First-principles data

crystal, symmetry, method, V/N [A^3/atom]
Bi2AuLi2, #141, r2SCAN+rVV10, 24.0